Computed values

[WC] Nb3B4 (Immm), -3% biaxial strain in the (001) plane: density of states within about 0.2 eV of the Fermi level = 0.289 states/eV per atom
[DFT (PBE)] Ni₃PtSiGe₃ (Pm, #6), (001)-plane biaxial strain: -2.4%: density of states within about 0.2 eV of the Fermi level = 0.365 states/eV per atom